Computed values

Ba3Al2N4 (space group Pnna), temperature: 300; hybrid DFT (HSE06); lattice thermal conductivity (LTC) along the highest-LTC direction, HSE06-BTE, 300 K 5.48 W m-1 K-1; mean phonon thermal conductivity κ_ph at 300 K for isotopically pure material (Boltzmann transport, HSE06) 2.97 W m-1 K-1; proportion of heat-carrying phonon scattering due to 4-phonon interactions at 300 K (Peierls-Boltzmann equation, HSE06 hybrid functional) 6.5 %; MFP below which phonons contribute 50% of κ_lat at 300 K (HSE06, BTE) 6.0 nm; HSE06 lattice thermal conductivity in the a direction at 300 K from the phonon BTE 1.66 W m-1 K-1; κ_L along b at 300 K (BTE, HSE06) 5.48 W m-1 K-1